Formula  Method  Remark  Refractive index  Birefringence
corundum-type Mg4Nb2O9  B3LYP  of the electrons alone, at long wavelengths  1.91  0.0208